According to PBEsol on HSE06 geometries, a complex of a Si-on-Hf substitution and a W-on-Hf substitution in baddeleyite-type hafnia (charge 0, spin 1, about C1 symmetry, nucleus: W with 7 O at 2.03 to 2.36 Å, part of the defect and with the most spin) has a site spin magnetisation (Voronoi-cell integration) of 1.394 electrons.

At the RPBE//rev-vdW-DF2 level, an adlayer of CH3O on the Al-terminated (10-11) surface of Ni2Al3 (slab area 1.21 × 10⁻¹⁴ cm² per cell) (remark: not checked against measurements; the surface itself rearranges; may be far too high, as forms that rebuild the surface were set aside) shows an average formation energy ΔE_form per adsorbed species at 11.6 adsorbates/nm², with gaseous CH4, H2O and H2 as references of 0.95 eV.

According to DD-PBE0 on r2SCAN geometries, an extra Rh atom in amorphous TiSi2O6 (charge 0, mean over cells) (remark: not checked against measurements; a learned potential made the glass) has an activation barrier for moving 10 Å from the ground-state site of 1.27 eV.

At the r2SCAN on r2SCAN+rVV10 geometries level, reacted Co2(CO)8 (split into 2 × C4CoO4 (on Cu)) on adsorbate-free Cu(111) (adsorbed at a surface density of 1.14 × 10¹⁴ per cm²) (remark: other products may be lower) shows a work function after adsorption of 5.31 eV.

According to a mean-field microkinetic model on rev-vdW-DF2 (worse than guessing on published processes), thermal ALD of ruthenium films on Ru(0001) from Ru(CO)5, with H2 as the second reactant (doses: 10 Pa for 2 s then 100 Pa for 10 s, with 5 s purges) (remark: this model missed its lab check; the model has no sink for the precursor's carbon, so any that stays limits growth; unlimited, CVD-like growth from an endless supply of gas, with solid C favoured) has a net areal density of Ru atoms added per cycle at 200 °C of 1500 atoms/nm².

According to rev-vdW-DF2, the band of the bend of OH bonded to Si (mixed with the Si-O stretch of OH bonded to Si; motion of the slab's own bonds; the lower in wavenumber of 2 such; one mode per cell) at the reacting site before the step O-SiMe3* + AlMe3 → O-AlMe2* + SiMe4 (earlier: SiMe3(NMe2) binds at O-H and loses NMe2 as HNMe2) on α-cristobalite SiO2(101) with 4.9 single silanols per nm² (1.6 nm² cell) (remark: such values missed their lab check in r2SCAN+rVV10) has a harmonic normal-mode frequency of 866 cm-1.

At the r2SCAN ΔSCF on r2SCAN+rVV10 geometries level, a C atom (in CH3; bonded to 3 H, and to O of the surface) of reacted GaMe3 (split into C2H6Ga (on O) and CH3O (with O from the slab, with no bond to the surface)) on bare Cu2O(111) surface (adsorbed at a surface density of 0.81 × 10¹⁴ per cm²) (remark: not checked against measurements; another termination may be more stable; the surface is metastable, as it has a lower form; includes a rearrangement of the slab; other products may be lower; less sure, as electrons probably drifted into a level that the hole pulls down) shows a ΔBE(C 1s) vs. C bonded to 3 H and Ga in GaMe3(g) of 1.53 eV and a ΔEFS for C 1s relative to C bonded to 3 H and Ga in gaseous GaMe3 of -1.04 eV.

At the hybrid DFT (HSE06) level, Al on Zn's site next to a vacancy of Ga in InGaZnO4 (P2/m) (with its cations ordered, net spin 1 μB at charge -1 and 0 μB at charge -2) (remark: one charge is never the lowest (negative U); the same atoms are lower as another defect) shows an offset ΔQ of the potential energy curve minima for charge states -1 and -2 of 3.14 amu^½ Å and a maximum displacement of any atom between the q = -1 and q = -2 geometries of 0.19 Å.

According to r2SCAN on HSE06 geometries, Rh on Zr's site in monoclinic ZrO2 (P21/c) (charge +1, spin 1, about C1 symmetry, nucleus: Rh with 6 O at 1.82 to 2.14 Å, part of the defect and with the most spin) has a site spin magnetisation (Voronoi-cell integration) of 1.079 electrons.

According to BEEF-vdW on rev-vdW-DF2 geometries, an ordered monolayer of the phosphonic acid C10H6F17O3P (R-PO(OH)2 → RPO3H* + ½ H2, R = 1H,1H,2H,2H-perfluorodecyl) on bare Al(111) (2.42 molecules per nm², 1 per cell) (remark: not checked against measurements; a thicker slab binds a little more weakly) has a SAM formation energy per molecule vs the unfunctionalized surface and gas-phase precursor (negative if exothermic) of -2.99 eV.

At the r2SCAN on HSE06 geometries level, a Ni-on-Si substitution in zinc-blende silicon carbide (3C polytype, charge 0, spin 1, about Cs symmetry, nucleus: Ni with 4 C at 1.95 to 1.96 Å, part of the defect and with the most spin) (remark: transition-metal guests' couplings missed their lab check; much of the isotropic part may be the PAW potential's error; the orbital term is left out, and may be large) shows an isotropic ⁶¹Ni hyperfine interaction of 28.8 MHz.

At the G0W0@ωB97X-D3(BJ)//ωB97X-D3(BJ) level, gaseous Nb(NtBu)H3 (name: (tert-butylimido)trihydridoniobium) (remark: not checked against measurements) shows a negative of the energy of occupied level 13 relative to vacuum, counted from the highest, degenerate levels grouped of 26.9 eV.